Calculated properties

With DFT-PBEsol, we obtain for Zr2GaSe3S (C2/m) a calculated E_gap of 0.00 eV. With DFT (LDA), we obtain for Al2SiS (I-42d) a calculated E_gap of 1.06 eV. With rev-vdW-DF2, we obtain for HfZrTiPtS8 (P2/m) a calculated E_gap of 0.32 eV. Calculations on the (11-20) face of MgCd3STe3 (R3m) (t_film = 11.2 Å) with HISS yield a calculated E_gap of 2.58 eV. With HISS, we obtain for the (11-20) face of CaSn2Te3 (P-3m1) (t_film = 6.7 Å) a calculated E_gap of 0.58 eV. With DFT-HSE06, we obtain for the (100) surface of PdCu3 (I4/mmm) (3.7 Å film) a calculated E_gap of 0.00 eV. In the lab, bulk PdCu3 (Fm-3m) shows a band gap of 0 eV (a metal, no gap). Calculations on a thin film exposing the (101) face of Ag6Al (approx. thickness: 9 Å, orientation: {771} (parent cubic basis), substitution: Au for outermost Ag) with DFT-r2SCAN yield a calculated E_gap of 0.00 eV. With DFT-PBEsol, we obtain for the (110) surface of Sr2Sn3O8 (C2/m) (5.6 Å film) a calculated E_gap of 2.00 eV. Calculations on the (010) face of Ag2PdF4 (P21/c) (t_film = 13.1 Å) with DFT-HSE06 yield a calculated E_gap of 2.99 eV. With DFT-HSE06, we obtain for the (10-10) surface of CoNiGe (P-62m) (22.8 Å film) a calculated E_gap of 0.00 eV. With HSE12s, we obtain for a (100) film of CeCu2Si2 (about 8 Å thick, with La for the outermost Ce) a calculated E_gap of 0.00 eV. With HSE12, we obtain for the (11-20) face of Co2Ni7 (P-31m) (t_film = 8.5 Å) a calculated E_gap of 0.00 eV. Calculations on As (C2/m) with DFT-HSE06 yield a calculated E_gap of 0.00 eV. Experimentally, As (grey amorphous) has a band gap of 1.2 eV (300 K). With PBEsol+DMFT, we obtain for the (10-10) face of AgMnSe2 (P-3m1) (t_film = 13.0 Å) a calculated E_gap of 0.00 eV. Calculations on a 2D slab of InSiTe3 (P-31m) (2L) with vdW-DF2 yield a calculated E_gap of 0.28 eV. With HSE12s, we obtain for NaLi2Rh3S6 (R-3) a calculated E_gap of 2.33 eV. Calculations on the (101) face of Cs2TcBr4I2 (I4/mmm) (t_film = 12.4 Å) with DFT-HSE06 yield a calculated E_gap of 0.00 eV. Calculations on the (110) face of MgY2Sc (P4mm) (t_film = 12.4 Å) with DFT-HSE06 yield a calculated E_gap of 0.00 eV. Calculations on a thin film exposing the (100) face of BaPt2Ga2 (~9 Å thick, outermost Ga replaced by In) with DFT-r2SCAN yield a calculated E_gap of 0.00 eV. With DFT-HSE06, we obtain for a (010) film of MgCdZn3Te5 (about 9 Å thick (on the ordered crystal's own axes), with S for the outermost Te) a calculated E_gap of 2.40 eV. With BLYP, we obtain for SnGe6Se2S3Te2 (Imm2) (remark: doubtful: the gap is so narrow that the bands may be crossed or inverted) a calculated E_gap of 0.09 eV. With PBEsol+DMFT, we obtain for a thin film exposing the (001) face of CoNi2Al2 (≈7-Å-thick layer with the outermost Ni substituted by Cu, indices in the ordered crystal's lattice basis) a calculated E_gap of 0.00 eV. Calculations on the (100) surface of LaPtGe3 (P2/m) (4.2 Å film) with rev-vdW-DF2 yield a calculated E_gap of 0.00 eV. With DFT-HSE06, we obtain for CsTiTe2 (C2/c) a calculated E_gap of 1.90 eV.